Simulation summary

MgNi2In (space group P4/mmm, #123) / r²SCAN / absorptive part of the interband relative permittivity at 3 eV 10 / absorptive part of the interband relative permittivity at 5 eV 7.2
Ca2Ru2Rh3B4 (space group Fmmm, #69) / r²SCAN / mean Bader charge on calcium atoms 1.41 e / mean Bader charge on ruthenium atoms -0.43 e / mean Bader charge on rhodium atoms -0.42 e / mean Bader charge on boron atoms -0.17 e